| formula | space group | case | theory | remark | result |
|---|---|---|---|---|---|
| Ru(0001): Ru(CH3C(CH)C(CH2)CH3)(CO)3* -> Ru(CO)3* + CH3C(CH)C(CH2)CH3* | - | - | harmonic transition-state theory on rev-vdW-DF2 | this method missed its lab check on barriers; a ligand is bound by another atom than usual | log10 of the backward rate constant in s⁻¹ (300 °C, per site at unit coverages) 7.2 |
| ordered Hf0.5Zr0.5O2 | #7 | H–W defect pair (H_i–W_Hf), net spin 1 μB at charge +2 and 2 μB at charge +1, in a metastable form at charge +2 | DD-r²SCAN | the pair isn't bound at some charges; such values missed their lab check | emission width at 0 K (electron capture at charge +2) 0.56 eV |
| hafnon (hafnium orthosilicate) | - | Bi at the Hf position (BiHf), charge 0, spin 1/2, about D2d symmetry, nucleus: O with 1 Si at 1.63 Å, 1 Hf at 2.12 Å and 1 Bi at 2.35 Å, 2.35 Å from the atom with the most spin, mean of 4 alike | r²SCAN on HSE06 geometries | - | quadrupole coupling eQVzz/h of ¹⁷O 2.99 MHz; net spin on the atom (in its Voronoi cell) 0.061 electrons |
| monoclinic hafnia | - | H–Nb defect pair (H_i–Nb_Hf), net spin 0 μB at charge +2 and 1 μB at charge +1, in a metastable form at charge +1 | HSE06 | the pair isn't bound at some charges; the host also self-traps holes; such energies were too low in their lab check | vertical emission energy if radiative (hole capture at charge +1) 2.66 eV; vertical photoionization energy (hole release from charge +2) 4.50 eV |
| copper | #225 | ordered substitutional alloy with Ag occupying 1/16 of the Cu sites, neutral Cu15Ag cell of symmetry Im-3m | r²SCAN | - | mean lattice constant a (of the host's cell) 3.614 Å |
| tetragonal (P42/nmc) HfO2 with Li on 6.25% of the cation sites and compensating vacancies on 4.69% of the O sites | - | stress-free, one quasi-random Hf30Li2O61 cell | HSE06 on r²SCAN+rVV10 geometries | the same calculation in r2SCAN+rVV10 missed its lab check; the tetragonal cell is distorted, and is tetragonal only on average | energy relative to the polar Pca21 phase -33.5 meV per formula unit |
| Zn diffusion along the Σ5 (210)[001] symmetric tilt grain boundary in bcc Mo | - | - | RPBE | the same calculation in r2SCAN missed its lab check | migration barrier of the pair of substitutional Zn and a vacancy on Mo sites (along [001]) 2.29 eV |
| tantalum mononitride | #225 | freestanding NW (wire axis ∥ [111], D = 0.65 nm), 24 atoms per repeat, as Ta12N12, 300 K, current along the wire | PBEsol on rescaled r²SCAN geometries | not checked against measurements; partly reconstructed from the ideal cut; functionals differ widely on its moments; gapped, so only thermal carriers conduct and the value is very unsure | ballistic conductance 0.0411 G₀; ballistic conductance per cross-sectional area 0.0096 ×10¹⁵ S/m²; ratio to the bulk's ballistic conductance per area 0.0056; ratio to the bulk's conductivity (at the same constant relaxation time) 0.0005 |
| monoclinic (P21/c) HfO2 with Sc on 12.5% of the cation sites and W on 6.25% of the cation sites | - | stress-free, one quasi-random Hf26Sc4W2O64 cell | LDA | not checked against measurements | mean optical permittivity 5.19 |
| C_O with added H near the a-HfO2/a-InGaZnO4 interface | - | 3.7 Å into the amorphous InGaZnO4 from interface 2 | r²SCAN | one site in one model; includes a wider rearrangement of the stack; an unsure charge correction; the passivant doesn't stay bonded at the defect; its depth differs with its charge; not checked against measurements | binding energy (positive if bound) relative to a free H atom (charge +5 before and after) 4.06 eV; binding energy (positive if bound) relative to a free H atom (Fermi level at the VBM of amorphous InGaZnO4) 4.12 eV; binding energy (positive if bound) relative to a free H atom (Fermi level at mid-gap of amorphous InGaZnO4) 3.37 eV; binding energy (positive if bound) relative to a free H atom (Fermi level at the CBM of amorphous InGaZnO4) 2.61 eV |
| rhombohedral BaTiO3 | R3m | interstitial W | HSE06 | a lower state may be missing; an unsure finite-size correction; the guest may have taken a host atom's site; this method missed its lab check on levels | zero phonon line (hole capture at charge +5) 2.22 eV; relaxation energy (hole capture at charge +5) 0.93 eV; emission peak if radiative (hole capture at charge +5) 1.29 eV; emission width at 300 K (hole capture at charge +5) 0.63 eV |
| bare Rh(111) | - | C atom (in C8H13Pt; bonded to 3 C and Pt) of the adsorbed product of the step Pt(MeCp)Me3 → Pt(MeCp)Me2* + Me*, coverage 1.01 per nm² | PBEsol ΔSCF on r²SCAN+rVV10 geometries | its lab check passed, but had no case like this; the product may have lower forms; a charge-transfer final state, so the main line may lie higher | core-level C 1s binding energy (from the Fermi level, calibrated to one measured line) 284.09 eV |
| amorphous In-Ga oxide (In:Ga = 1:2) | - | O atom (bonded to 3 In and 1 Ga; 3.49 Å from the defect) at interstitial H (charge +1; as a hydroxyl; nearest metals Ga at 2.4 Å, In at 2.6 Å, In at 2.7 Å, In at 2.9 Å and Ga at 3.1 Å) | HSE06 on r²SCAN geometries | such values missed their lab check; a learned potential made the glass | quadrupole coupling C_Q of ¹⁷O 1.40 MHz |
| zinc(II) oxide | - | Pt at the Zn position (PtZn), charge -1, spin 1/2, about Cs symmetry, nucleus: Pt with 3 O at 2.04 to 2.29 Å and 2 Zn at 2.67 to 2.68 Å, part of the defect and with the most spin | HSE06 | transition-metal guests' couplings missed their lab check; much of the isotropic part may be the PAW potential's error; the orbital term is left out, and may be large | isotropic ¹⁹⁵Pt hyperfine coupling a 4080 MHz |
| the aqueous conversion of [V(C6H5O7)(H2O)3] (octahedral, triplet, ligand bound by 1 alcohol O and 2 carboxyl O, protonated at carboxyl O) to [V(C6H5O7)(H2O)4] (capped trigonal prismatic, triplet, ligand bound by 1 alcohol O and 2 carboxyl O, protonated at carboxyl O) | - | balanced by liquid water; ligand, in any protonation state: citrate | PBE0-D3(BJ)/SMD//B3LYP-D4 with no outer waters | not checked against measurements | standard Gibbs energy change at 25 °C 37.7 kJ/mol |
| amorphous SiO2 with 2.1 OSiMe3 and 2.1 OH per nm² | - | surface Si atom (bonded to O and 2 C, and to O of the adsorbate; 1.8 Å below the adsorbate-free surface's top heavy atom) beside reacted MeCHO (turned into C3H7O (with CH3 from the slab, on Si)), coverage 0.69 per nm² | r²SCAN ΔSCF on r²SCAN+rVV10 geometries | its lab check passed, but had no case like this; one small patch, and a learned potential made the glass; the surface is metastable, as it has a lower form; other products may be lower | core-level Si 2p3/2 binding energy (from the vacuum level of the adsorbate-free surface, calibrated to one measured line) 106.18 eV; core-level Si 2p3/2 binding-energy shift (relative to the substrate's own line) -2.21 eV; initial-state part of the Si 2p3/2 shift (relative to the substrate's own line) -1.96 eV; final-state (screening) part of the Si 2p3/2 shift (relative to the substrate's own line) -0.25 eV |
| aluminum nitride | - | Ga–B defect pair (GaAl–BAl), charge +1, spin 1/2, about C1 symmetry, nucleus: Al with 4 N at 1.86 to 1.88 Å, 1.88 Å from the atom with the most spin, the lower in isotropic coupling's size of 2 such | DD-PBE0 on HSE06 geometries | - | net spin on the atom (in its Voronoi cell) 0.000 electrons |
| germanium monotelluride | #160 | polar rhombohedral structure, in biaxial tension in (11-20), equal strains in the plane, free along its normal | r²SCAN | past the first instability in r2SCAN | distance between the Ge-Te neighbours that the load stretches most (at 8% biaxial strain) 3.680 Å; distance between the Ge-Te neighbours that the load stretches most (at 10% biaxial strain) 3.769 Å; distance between the Ge-Te neighbours that the load stretches most (at 12% biaxial strain) 3.850 Å; distance between the Ge-Te neighbours that the load stretches most (at 14% biaxial strain) 3.929 Å; distance between the Ge-Te neighbours that the load stretches most (at 16% biaxial strain) 4.004 Å |
| amorphous In-Ga-O with In:Ga = 1:5 | - | O atom (neighbours Ga at 1.87 Å (which has 3 O), In at 2.13 Å (5 O), Ga at 2.15 Å (5 O), In at 2.23 Å (5 O); 3.27 Å from the defect) at an O vacancy holding one H (charge 0; as H on metal; the missing O was bonded to 1 In and 2 Ga; nearest metals Ga at 1.7 Å, In at 1.9 Å, Ga at 2.3 Å, Ga at 3.3 Å and In at 3.4 Å) | HSE06 on r²SCAN geometries | not checked against measurements; a learned potential made the glass; this form is never the stable one in HSE06 | isotropic ¹⁷O hyperfine coupling -78.0 MHz; principal ¹⁷O hyperfine value (smallest in size) -65.0 MHz; principal ¹⁷O hyperfine value (middle in size) -66.0 MHz; principal ¹⁷O hyperfine value (largest in size) -102 MHz |
| Zn2SnO4 (P4122) doped with H on 1.56% of the O sites (7.7×10²⁰ cm⁻³) | - | periodic array of neutral dopants, site beside 3 Zn and 1 Sn, at the undoped r2SCAN lattice, site symmetry 1, no spin-orbit coupling | LAK on r²SCAN geometries | the same calculation in HSE06 missed its lab check; the Fermi level is uncertain | Fermi level above the valence band edge 3.194 eV; rise of the absorption edge 0.924 eV |
| reaction Co(iPr-dad)2* → Co(CH3CH(CH3)NCHCNCH(CH3)CH3)(iPr-dad)* + H* on Si-terminated CoSi2(111) precovered with 4.0 CH3 per nm² | - | 1.49 nm² cell, iPr-dad: 1,4-diisopropyl-1,4-diazabutadiene | rev-vdW-DF2 | the layer rearranges into a higher form than its reference, and a lower one may exist | C-H distance in the transition state (breaking bond) 1.51 Å; magnitude of the transition state's imaginary frequency (rigid slab) 829 cm-1; net Bader charge on the adsorbate in the transition state -0.44 e; zero-point correction to the forward barrier -0.20 eV |
| amorphous In-Ga-Zn oxide (In:Ga:Zn = 1:2:1) | - | O atom (bonded to 1 In, 1 Ga and 1 Zn at 1.78 to 2.02 Å), defect-free, quenched sample 6 | r²SCAN | such values missed their lab check; a learned potential made the glass | quadrupole coupling C_Q of ¹⁷O 6.10 MHz; field-gradient asymmetry η 0.68 |
| amorphous In-Ga-Zn oxide (In:Ga:Zn = 4:1:1) | - | In atom (neighbours O at 2.13, 2.14, 2.14 and 2.15 Å; H at 1.85 Å; nearest metal In at 3.28 Å; 1.85 Å from the defect) at interstitial H (charge -1; as H on metal; nearest metals In at 1.8 Å, In at 2.1 Å, Zn at 3.0 Å, In at 3.1 Å and In at 3.4 Å) | LAK ΔSCF on r²SCAN geometries | not checked against measurements; a learned potential made the glass; usually not the lowest form at this charge; without the cell's charged background, about 0.2 eV higher per unit of positive charge | core-level In 3d binding-energy shift (relative to its element's mean in the defect-free film) -0.06 eV |
| W | Pm-3n | B migration by the interstitial mechanism | RPBE on rescaled r²SCAN geometries | the same calculation in r2SCAN missed its lab check on diffusivities | migration barrier for diffusion in three dimensions (without zero-point energy) 0.63 eV; migration barrier for diffusion in three dimensions (with zero-point energy from r2SCAN) 0.61 eV |
| amorphous Al2O3 with an OH coverage of 7.2 nm⁻² | - | etch step *Al + *OH + HBr(g) → *Al-Br + H2O(g) (HBr turning OH into H2O), 1.11 nm² cell | RPBE//r²SCAN+rVV10 | not checked against measurements; a higher saddle may lie on the way; a lower path may exist; one patch of a glass that a learned potential made; other bonds change too; the saddle covers only a later part of the step; the surface is metastable, as it has a lower form | activation barrier (from the adsorbed state) 0.14 eV |
| diamond cubic Si | Fd-3m | Pt on Si's site next to interstitial Na, charge +1, atom: Si with 3 Si at 2.30 to 2.51 Å, 1 Pt at 2.39 Å and 1 Na at 2.58 Å, 2.4 Å from the defect | r²SCAN ΔSCF | such values missed their lab check; the ground state's spin is unsure; one k-point can split like atoms by about 0.3 eV; the frozen core may make Si's shifts 10 to 20% too large; less sure, as charge may have moved towards the hole | core-level Si 2p binding-energy shift (relative to the perfect crystal) 0.40 eV; final-state (screening) part of the Si 2p shift (relative to the perfect crystal) -0.26 eV |
| O interstitial near SiO2 on both polar faces of Al0.25Ga0.75N | - | 0.3 Å into the amorphous SiO2 from interface 2, the N face, (000-1), of Al0.25Ga0.75N against SiO2, bonded to 1 Ga + 1 O + 1 Si at charge +2, bonded to 1 Ga + 1 Si at charge -2 | HSE06 | one site in one model; the defect moves or rebonds away from this site; not converged with the cell's size; an unsure charge correction; its depth differs with its charge; this method missed its lab check; includes rebonding | mass-weighted displacement ΔQ between the charge states (0/-2) 23.2 amu^½ Å |
| pristine InP (110) facet | - | C atom (bonded to H and 2 C) of intact adsorbed hexafluoroacetylacetone (enol), coverage 0.68 per nm² | PBEsol ΔSCF on r²SCAN+rVV10 geometries | its lab check passed, but had no case like this | core-level C 1s binding energy (from the vacuum level of the adsorbate-free surface, calibrated to one measured line) 289.10 eV |
| SiFI3/ZrSi2(021) (c < a < b setting, Si-terminated) | - | - | optB88-vdW//rev-vdW-DF2 | the same calculation in rev-vdW-DF2 missed its lab check; some starts fell apart, so it may be short-lived | adsorption energy (negative if bound) -0.92 eV; formation energy (against HF(g), SiH4(g), HI(g) and H2(g)) -4.19 eV |
| N on O's site near the interface of amorphous Al2O3 on amorphous In3GaZn2O8 | - | 0.2 Å into the amorphous Al2O3 from interface 1, at a site bonded to 3 Al | HISS | one site in one model; not converged with the cell's size; the same calculation in HSE06 missed its lab check | transition level above valence band of amorphous In3GaZn2O8 (+2/+1) 2.01 eV |
| reaction Ru(CO)4* → Ru(CO)3* + CO* on Ru/Si-terminated CsCl-type RuSi(110) precovered with 3.1 N(CH3)2 per nm² | - | 0.97 nm² cell | r²SCAN+rVV10//rev-vdW-DF2 | the same calculation in rev-vdW-DF2 missed its lab check on clean surfaces' barriers; the surface itself rearranges; the clean surface's value is doubtful | energy of the transition state less that on the clean surface, both relative to the gas 0.42 eV |
| hydroxylated β-Ga2O3(010) (5.8 terminal OH/nm², 5.8 bridging OH/nm²) | - | Ti atom (in Cl3Ti; bonded to 3 Cl, and to 3 O of the surface) of the adsorbed product of the step O-H* + TiCl4 → O-TiCl3* + HCl, coverage 0.73 per nm² | r²SCAN on r²SCAN+rVV10 geometries | the product may have lower forms | Bader charge of Ti (ground state) 2.20 e |